compound & symmetry & functional & atomic volume [A^3/atom] \\
\hline
tetragonal AcVO3 & I4/mcm & r2SCAN meta-GGA & 12.5 \\
monoclinic Zn2BiSb3 & P2_1/c & r2SCAN meta-GGA & 32.1 \\